At the r2SCAN+rVV10 level, hexagonal Ti₃Co₂Cu₃(101̄0) surface in P6̄2m, hexagonal (5.6 Å thick film) shows a surface energy per unit area of 3.0 J m-2.
According to r2SCAN+D3(BJ)-ATM, monoclinic Sr₂CaPt₆PdB₂ in C2/m, monoclinic has a density of states within about 0.4 eV of the Fermi energy of 0.225 states/eV per atom.
At the optB88-vdW level, tetragonal BaAg₂Sb₂(110) surface in P4/nmm, tetragonal (9.5 Å thick film) shows a density of states within about 0.2 eV of the Fermi energy of 0.454 states/eV per atom.
At the PBEsol level, trigonal SrMg₂H₆ in P3̄1m, trigonal shows a calculated maximum gap around the Fermi energy of 2.668 eV and a calculated E_LUMO − E_HOMO of 2.668 eV.
At the PBEsol level, monoclinic Ba₂SbSnP(010) surface in P2₁/m, monoclinic (9.2 Å thick film) shows a surface energy per unit area of 0.4 J m-2.
According to PBEsol, orthorhombic K₂Ni₃Se₄ in Fddd, orthorhombic has an E_form of -0.6 eV/atom.
At the PET-OMat-S (machine-learned potential) level, monoclinic Ta₂W₃Si₁₀ in C2/m, monoclinic shows an atomic volume of 14 Å3/atom.
At the MS-PBEl level, the point defect Pt(Au) (site 3 of 3) in orthorhombic Pd₂Au₅Zn in Pbam, orthorhombic (substitution level 1/20) shows a density of states within about 0.4 eV of the Fermi energy of 0.329 states/eV per atom.